{"formula": "MoN", "sg": "P63/mmc", "case": "neutral molybdenum vacancy (site 1 of 2), periodic cell with 32 atoms", "xc": "DFT-PBE", "D(E) averaged from about 0.4 eV below to about 0.4 eV above E_F [states/eV per atom]": 0.377}
{"formula": "α-SnO", "sg": "P4/nmm", "case": "antimony dopant on a tin site, 25% Sb-doped, under +0.5% (001) epitaxial strain", "xc": "r2SCAN+D3(BJ)", "D(E) averaged from about 0.4 eV below to about 0.4 eV above E_F [states/eV per atom]": 0.201}
{"formula": "D023 ZrAl3", "sg": "I4/mmm", "case": "neutral Al vacancy (site 1 of 3), 40-atom cell", "xc": "DFT-PBEsol", "D(E) averaged from about 0.4 eV below to about 0.4 eV above E_F [states/eV per atom]": 0.325}
{"formula": "Si5C2Ge2Sn", "sg": "R3m", "xc": "DFT-PBEsol", "D(E) averaged from about 0.4 eV below to about 0.4 eV above E_F [states/eV per atom]": 0.295}